Compound	Symmetry	Method	Permittivity at 633 nm (ε1)	Permittivity at 633 nm (ε2)
PdAgAu2	P4/mmm, No. 123	DFT-r2SCAN	-9.0	13
Ta3GaC	Cmcm, No. 63	DFT-r2SCAN	2.6	23
La2VAgN	P4/mmm, No. 123	DFT-r2SCAN	-0.69	18
Sr2InBi2	Cmc21, No. 36	r2SCAN+rVV10	15	15
Y4PTe3	I4/mmm, No. 139	r2SCAN+rVV10	0.35	2.6
Ba3In2GeSi	Imm2, No. 44	DFT-r2SCAN	8.7	15
HfIn3	I4/mmm, No. 139	DFT-r2SCAN	19	42
La2Ni4AuSn3	P-4m2, No. 115	DFT-r2SCAN	-4.7	15
TiTa3B8	P6/mmm, No. 191	DFT-r2SCAN	-11	19
HfAuAl2	P4/mmm, No. 123	DFT-r2SCAN	1.2	19
Ti4Rh5Cu	P4/mmm	DFT-r2SCAN	10	22
Pd8Sb2P	C2/m, No. 12	DFT-r2SCAN	-2.4	16
Y2Rh4IrB4	Fmmm	DFT-r2SCAN	2.4	21
La4Ag3Au	Pmm2, No. 25	DFT-r2SCAN	-9.1	10
Zr2Zn2Ga	P4/mbm, No. 127	DFT-r2SCAN	3.8	24
VCrRuGe	F-43m	DFT-r2SCAN	28	22
Zr4Ga5Al	P4/m	DFT-r2SCAN	4.3	21
Sr2ZnGa7	P-4m2, No. 115	DFT-r2SCAN	4.5	32
Y8Ge3PTe4	R-3m	r2SCAN+rVV10	7.5	11
monoclinic Mg4Zn7	-	DFT-r2SCAN	-30	36
Co3IrSe8	C2/m	r2SCAN+rVV10	2.7	16
PdZnInGa	Cm	DFT-r2SCAN	-13	27
ordered SrSn1.5Ge0.5	Imm2, No. 44	DFT-r2SCAN	3.1	14
PrRu3B2	P6/mmm	DFT-r2SCAN	-0.90	15
Pd2Te3	R-3c, No. 167	r2SCAN+rVV10	-4.3	21
LaMgAu4In2	R-3m, No. 166	DFT-r2SCAN	-11	18
Ag6Al	R-3	DFT-r2SCAN	-17	3.6
MgCoGa4	Pmma	DFT-r2SCAN	7.4	36
SrNiPdAs2	I4/mmm, No. 139	DFT-r2SCAN	-2.7	14
La2Pd4Al5	Fmmm	DFT-r2SCAN	-2.4	17
Sr3Ga3Al	C2/m	DFT-r2SCAN	0.23	18
Sr2N	R-3m, No. 166	r2SCAN+rVV10	5.8	3.7